We ran DFT-LDA on InAlGa2O6 [R3] (remark: doubtful: it includes the strain energy of another functional's geometry) and found that its energy of mixing from InGa3O6 and InAl3O6 in the R3 structure is 4.878 meV/atom.

When WMo2S4Se2 [Cm, No. 8] is calculated with SevenNet-l3i5+D3(BJ) (machine-learned potential), the volume is 18.0 Å³ per atom.